- K2CaCl4 (C2/m): r²SCAN ⟨d⟩ from the K site to its 4 NNs 3.184 Å
- K3YLu2Te6 (C2/m): SevenNet-0 (machine-learned potential) bulk modulus B 24 GPa
- hexagonal KRbS (P63/mmc, No. 194): HSE06 formation energy per atom -0.98 eV per atom
- monoclinic In2SnBi2 (C2/m, No. 12): PBEsol (remark: without LO-TO splitting) maximum zone-center phonon frequency (no LO-TO splitting) 111 cm-1
- BiSb3Se4Te2 (R3m): LDA electron effective mass m* 0.13 m₀
- SiC (Imm2), at 4 GPa: PBEsol (remark: doubtful: the gap is so narrow that the bands may be crossed or inverted) calculated E_g 0.11 eV [experimental value: SiC (3C) at ambient pressure: band gap = 2.3 eV (indirect; same value listed for 0 K and room temperature)]
- orthorhombic ScAl2N3 (Imm2, No. 44): HSE06 calculated direct band gap 3.732 eV
- tetragonal In2SnS (I-42d, No. 122): r²SCAN average volume per atom 31.1 Å^3/atom